{"compound": "B2 WMo", "method": "LDA", "DOS near E_F (about ±0.2 eV) [states/eV per atom]": 0.516, "average electron speed at the Fermi level [10⁵ m/s]": 6.596}